Calculated properties

Crystal  Case  Theory  As-Si distance at the transition state (a bond that the reaction forms) [Å]  H-Si distance at the transition state (a bond that the reaction forms) [Å]  As-H distance at the transition state (a bond that the reaction breaks) [Å]  Lower bound on the transition state's imaginary frequency [cm-1]
H-covered Si(110) surface, apart from the reacting sites  reaction AsH2C(CH3)3(g) → AsHC(CH3)3* + H* (dissociative adsorption) at two top atoms that face each other across a trough (bare Si and bare Si), A = 1.25 nm² per surface cell  r2SCAN+rVV10  2.83  3.17  1.51  45